{"compound": "cubic SrTl(110) surface", "space_group": "Pm-3m", "system": "d_slab = 11.4 Å", "method": "r²SCAN+D3(BJ)", "density of states within about 0.2 eV of the Fermi level [states/eV per atom]": 0.616}
{"compound": "AuZn", "space_group": "P213", "system": "(001) surface, 5.0 Å film", "method": "HISS+SOC", "remark": "doubtful", "density of states within about 0.2 eV of the Fermi level [states/eV per atom]": 0.329}
{"compound": "tetragonal CaPd2Zn2(100) surface", "space_group": "I4/mmm", "system": "d_slab = 4.1 Å", "method": "DFT-PBEsol", "density of states within about 0.2 eV of the Fermi level [states/eV per atom]": 0.392}
{"compound": "rhombohedral MgCo4Ga3(11-20) surface", "space_group": "R-3m", "system": "d_slab = 4.0 Å", "method": "HISS", "density of states within about 0.2 eV of the Fermi level [states/eV per atom]": 0.231, "spin polarisation near the Fermi level [%]": 14.19, "largest spin moment on one atom [μB]": 1.991}
{"compound": "tetragonal ErTiGe(001) surface", "space_group": "P4/nmm", "system": "d_slab = 7.6 Å", "method": "DFT-PBEsol", "density of states within about 0.2 eV of the Fermi level [states/eV per atom]": 3.110, "spin polarisation near the Fermi level [%]": -68.99, "largest spin moment on one atom [μB]": 2.492}
{"compound": "rhombohedral LaYPS(11-20) surface", "space_group": "R3m", "system": "d_slab = 6.1 Å", "method": "HSEsol+SOC", "density of states within about 0.2 eV of the Fermi level [states/eV per atom]": 0.322}
{"compound": "CrRh", "space_group": "Cmmm", "system": "(100) surface, 11.4 Å film", "method": "vdW-DF-C09", "density of states within about 0.2 eV of the Fermi level [states/eV per atom]": 1.399}
{"compound": "trigonal TaMoSi2C4(11-20) surface", "space_group": "P3m1", "system": "d_slab = 7.8 Å", "method": "DFT-r2SCAN", "density of states within about 0.2 eV of the Fermi level [states/eV per atom]": 0.257}
{"compound": "hexagonal Co5Al(10-10) surface", "space_group": "P-62m", "system": "d_slab = 11.2 Å", "method": "DFT-PBEsol", "density of states within about 0.2 eV of the Fermi level [states/eV per atom]": 1.152, "spin polarisation near the Fermi level [%]": -58.43, "largest spin moment on one atom [μB]": 1.674}
{"compound": "hexagonal Ti4C2PSe", "space_group": "P-6m2", "method": "r²SCAN+SOC", "density of states within about 0.2 eV of the Fermi level [states/eV per atom]": 0.395}
{"compound": "tetragonal Sc4Ge2O", "space_group": "I4/mmm", "method": "r²SCAN+rVV10", "density of states within about 0.2 eV of the Fermi level [states/eV per atom]": 1.010}
{"compound": "CaMnRuSi2", "space_group": "I-4m2", "system": "(100) surface, 6.0 Å film", "method": "BEEF-vdW", "density of states within about 0.2 eV of the Fermi level [states/eV per atom]": 0.636, "largest spin moment on one atom [μB]": 3.346}
{"compound": "MgLa2Y", "space_group": "P4mm", "system": "(110) surface, 7.8 Å film", "method": "MS-B86bl", "density of states within about 0.2 eV of the Fermi level [states/eV per atom]": 1.384}
{"compound": "tetragonal Fe6Co(110) surface", "space_group": "I4/mmm", "system": "d_slab = 4.0 Å", "method": "DFT-r2SCAN", "density of states within about 0.2 eV of the Fermi level [states/eV per atom]": 1.005, "spin polarisation near the Fermi level [%]": -73.66, "largest spin moment on one atom [μB]": 3.016}
{"compound": "monoclinic La3Ni7Cu2(100) surface", "space_group": "C2/m", "system": "d_slab = 4.1 Å", "method": "r²SCAN+rVV10", "remark": "doubtful: the average over energy may be far from the value at the Fermi level itself, and can even change the other way", "density of states within about 0.2 eV of the Fermi level [states/eV per atom]": 0.779}
{"compound": "MoCoNi2Si5", "space_group": "Imm2", "method": "MS1", "density of states within about 0.2 eV of the Fermi level [states/eV per atom]": 0.483}
{"compound": "trigonal K2MgCoH6(11-20) surface", "space_group": "P-3m1", "system": "d_slab = 8.6 Å", "method": "SG4", "density of states within about 0.2 eV of the Fermi level [states/eV per atom]": 0.331}
{"compound": "cubic RuPdZnGa", "space_group": "F-43m", "method": "r²SCAN+rVV10", "density of states within about 0.2 eV of the Fermi level [states/eV per atom]": 0.325, "mean Fermi velocity [10⁵ m/s]": 6.628}
{"compound": "trigonal Mg2LaAs2(11-20) surface", "space_group": "P-3m1", "system": "d_slab = 10.9 Å", "method": "DFT-r2SCAN", "density of states within about 0.2 eV of the Fermi level [states/eV per atom]": 0.398}
{"compound": "tetragonal YScAg4(110) surface", "space_group": "P4/mmm", "system": "d_slab = 10.1 Å", "method": "DFT-r2SCAN", "density of states within about 0.2 eV of the Fermi level [states/eV per atom]": 0.579}
{"compound": "monoclinic InAu2SnBi(001) surface", "space_group": "C2/m", "system": "d_slab = 8.1 Å", "method": "DFT-HSE06", "density of states within about 0.2 eV of the Fermi level [states/eV per atom]": 0.287}
{"compound": "ScTiIr", "space_group": "Pnma", "system": "(100) surface, 9.7 Å film", "method": "DFT-r2SCAN", "density of states within about 0.2 eV of the Fermi level [states/eV per atom]": 0.988}
{"compound": "Zr2MoAu", "space_group": "P4/mmm", "method": "WC", "density of states within about 0.2 eV of the Fermi level [states/eV per atom]": 0.812, "mean Fermi velocity [10⁵ m/s]": 3.904}
{"compound": "Ga2S2Te", "space_group": "R-3m", "system": "sheet, 1 layer", "method": "r²SCAN+D3(BJ)", "density of states within about 0.2 eV of the Fermi level [states/eV per atom]": 0.216}
{"compound": "hexagonal ScNbC2", "space_group": "P63/mmc", "method": "vdW-DF3-opt2", "density of states within about 0.2 eV of the Fermi level [states/eV per atom]": 0.178}
{"compound": "tetragonal YZrN2", "space_group": "P4/mmm", "method": "WC", "density of states within about 0.2 eV of the Fermi level [states/eV per atom]": 0.232, "mean Fermi velocity [10⁵ m/s]": 8.703}
{"compound": "cubic TaVRuAl", "space_group": "F-43m", "method": "DFT (LDA)", "density of states within about 0.2 eV of the Fermi level [states/eV per atom]": 0.643, "mean Fermi velocity [10⁵ m/s]": 2.302, "spin polarisation near the Fermi level [%]": -2.90, "largest spin moment on one atom [μB]": 1.748}
{"compound": "EuIn4", "system": "(110) film, about 9 Å thick, with Mg for the outermost In", "method": "HISS", "remark": "doubtful", "density of states within about 0.2 eV of the Fermi level [states/eV per atom]": 0.271}
{"compound": "Ti2Ni", "space_group": "I4/mmm", "method": "DFT-PBEsol", "density of states within about 0.2 eV of the Fermi level [states/eV per atom]": 0.754, "mean Fermi velocity [10⁵ m/s]": 3.437}
{"compound": "rhombohedral VB3(11-20) surface", "space_group": "R-3m", "system": "d_slab = 4.4 Å", "method": "r²SCAN+D3(BJ)", "density of states within about 0.2 eV of the Fermi level [states/eV per atom]": 0.317}
{"compound": "Nb6Ni7", "system": "slab cut parallel to the (10-11) plane, ca. 8 Å thick, outermost niobium exchanged for titanium", "method": "DFT-HSE06", "density of states within about 0.2 eV of the Fermi level [states/eV per atom]": 0.816}
{"compound": "monoclinic MgLa2Co2", "space_group": "C2/m", "method": "rMS-RPBEl", "density of states within about 0.2 eV of the Fermi level [states/eV per atom]": 0.657}